DFT results

SevenNet-0 (machine-learned potential) gives the (11-20) surface plane of rhombohedral Hf<sub>2</sub>PtNiGe<sub>2</sub> [R3m] (8.4 Å thick layer) a surface energy γ of 1.5 J m-2.

GGA-PBEsol gives the (100) surface plane of orthorhombic Ge<sub>3</sub>Si<sub>2</sub>C [Imm2] (3.6 Å thick layer) a surface energy γ of 0.9 J m-2.

r²SCAN+rVV10 gives the (010) surface plane of monoclinic TaVO<sub>5</sub> [P2<sub>1</sub>/m] (7.5 Å thick layer) (remark: doubtful: it includes the strain energy of another functional's geometry) a surface energy γ of 0.8 J m-2.

SevenNet-l3i5 (machine-learned potential) gives the (100) surface plane of tetragonal TiBrCl [P4/nmm] (6.6 Å thick layer) a surface energy γ of -0.1 J m-2.

PET-OMat-S (machine-learned potential) predicts that the (100) surface of Ir2NiSi6 [I4/mmm] (3.9 Å film) has a surface energy γ of 1.2 J m-2.

LDA predicts that the (11-20) surface plane of rhombohedral ScNbCo<sub>2</sub>Sb<sub>2</sub> [R3m] (4.2 Å thick layer) has a surface energy γ of 1.9 J m-2.

RPBE gives the (0001) surface plane of rhombohedral InCu<sub>3</sub>O<sub>2</sub> [R-3m] (13.1 Å thick layer) (remark: doubtful: it includes the strain energy of another functional's geometry) a surface energy γ of 0.0 J m-2.

GGA-PBE predicts that the (110) surface plane of tetragonal TiCo<sub>2</sub>Al [P4/mmm] (8.3 Å thick layer) (remark: doubtful: it includes the strain energy of another functional's geometry) has a surface energy γ of 1.7 J m-2.

vdW-DF-cx predicts that the (001) surface plane of C54 TiSi<sub>2</sub> [Fddd] (4.2 Å thick layer) (remark: doubtful: it includes the strain energy of another functional's geometry) has a surface energy γ of 2.2 J m-2.

GGA-PBEsol gives the (001) surface plane of argutite (GeO<sub>2</sub>) (4.3 Å thick layer) a surface energy γ of 2.4 J m-2.

rev-vdW-DF2 predicts that the (100) surface plane of tetragonal HfO<sub>2</sub> [P4<sub>2</sub>/nmc] (7.1 Å thick layer) (remark: doubtful: it includes the strain energy of another functional's geometry) has a surface energy γ of 1.4 J m-2.

GGA-PBEsol gives the (110) surface plane of tetragonal YPtCd [I4mm] (5.2 Å thick layer) a surface energy γ of 1.0 J m-2.

r²SCAN predicts that the (010) surface plane of monoclinic Ga<sub>5</sub>As<sub>4</sub>Sb [Cm] (4.1 Å thick layer) (remark: doubtful: it includes the strain energy of another functional's geometry) has a surface energy γ of 0.5 J m-2.

PET-OMat-S (machine-learned potential) predicts that the (110) surface plane of zinc-blende HfC (3.5 Å thick layer) has a surface energy γ of 1.9 J m-2. Measurements on HfC (phase not stated) find a mean surface energy of 1.825 J/m² (1773 K, multiphase equilibrium).

GGA-PBE predicts that the (001) surface of CrB-type CaSi [Cmcm] (5.8 Å film) has a surface energy γ of 1.0 J m-2.

CHGNet 0.3.0 (machine-learned potential) predicts that the (11-20) surface plane of rhombohedral SnGeSTe [R3m] (8.3 Å thick layer) has a surface energy γ of 0.0 J m-2.

MACE-MPA-0 (machine-learned potential) gives the (100) surface plane of beta-tin-type InSb [I-4m2] (8.7 Å thick layer) a surface energy γ of 0.3 J m-2.

PET-MAD-S 1.6 (machine-learned potential) gives the (100) surface plane of orthorhombic InAl<sub>2</sub>P<sub>3</sub> [Imm2] (4.0 Å thick layer) a surface energy γ of 0.7 J m-2.

r²SCAN+rVV10 gives the (110) surface plane of tetragonal NbRh [P4/mmm] (10.0 Å thick layer) (remark: doubtful: it includes the strain energy of another functional's geometry) a surface energy γ of 2.9 J m-2.

BLYP gives the (001) surface plane of α-ZrSi (7.9 Å thick layer) (remark: doubtful: it includes the strain energy of another functional's geometry) a surface energy γ of 1.8 J m-2.

SevenNet-l3i5 (machine-learned potential) predicts that the (10-10) surface plane of trigonal CoCu [P-3m1] (6.4 Å thick layer) has a surface energy γ of 1.9 J m-2.

r²SCAN gives the (110) surface of Lu2Si2O7 [C2/m] (10.6 Å film) (remark: doubtful: it includes the strain energy of another functional's geometry) a surface energy γ of 1.2 J m-2.

GGA-PBE gives the (110) surface plane of tetragonal TiRuNiGa [P4mm] (8.7 Å thick layer) (remark: doubtful: it includes the strain energy of another functional's geometry) a surface energy γ of 1.5 J m-2.

LDA predicts that the (100) surface plane of monoclinic GaAlAs<sub>2</sub> [C2] (20.3 Å thick layer) (remark: doubtful: it includes the strain energy of another functional's geometry) has a surface energy γ of 0.9 J m-2.